formula	space group	method	result
orthorhombic Rb₇H₅S	Cmcm	r2SCAN+rVV10	m*_DOS (electrons) 2.7 m_0; effective density of states at the conduction band edge at 300 K 1.1e+20 per cm³; energy offset of the second conduction band from the first 0.00 eV; hole mass 3.3 m_0; valence band DOS mass 7.3 m_0; Nv at 300 K 4.9e+20 per cm³
rhombohedral CuNi₂SbO₆	R3	r2SCAN+U	m*_DOS (electrons) 17 m_0; effective density of states at the conduction band edge at 300 K 1.7e+21 per cm³; energy distance to the next-lowest conduction band with the same spin orientation 0.07 eV; hole mass 9.3 m_0; valence band DOS mass 15 m_0; Nv at 300 K 1.4e+21 per cm³